Simulation summary

Compound, System, Theory, Remark, C 1s core-electron binding energy (CEBE) from the adsorbate-free substrate's vacuum level on a scale anchored to one measured line [eV]
hydroxylated m-HfO₂(1̄11) slab with 2.3 singly coordinated and 2.3 bridge-bonded OH groups per nm² of surface, "C atom (in C13H17Hf; bonded to 3 H and Hf) of the adsorbed product of the step O-H* + Hf(MeCp)2Me(OMe) → O-Hf(MeCp)2Me* + MeOH, areal coverage of 0.76 per square nanometer", HSE06 ΔSCF on r²SCAN+rVV10 geometries, "its lab check passed, but had no case like this; the product may have lower forms", 288.11
(101) face of alpha-cristobalite SiO₂ carrying 4.9 hydroxyls per square nanometre as single silanols, "C atom (in C6H20HfLaN3O2; bonded to 3 H, N and La) of the adsorbed product of the step La-O-H* + Hf(NMe2)4 → La-O-Hf(NMe2)3* + HNMe2 (earlier: LaCp3 binds at O-H and loses Cp as CpH, then H2O replaces the grafted group's Cp with OH, releasing CpH (twice)), areal coverage of 0.61 per square nanometer", r²SCAN ΔSCF on r²SCAN+rVV10 geometries, "its lab check passed, but had no case like this; the product may have lower forms; less sure, as electrons probably drifted into a level that the hole pulls down", 291.75